## ZnCo4Hf (space group F-43m)
r²SCAN results
density of states at the Fermi level with spin-orbit coupling: 1.07 per eV per atom
atomisation energy per atom including spin-orbit effects: 4.51 eV/atom

## Sr2CaPt4In3 (space group P-4m2)
r²SCAN results
density of states at the Fermi level with spin-orbit coupling: 0.52 per eV per atom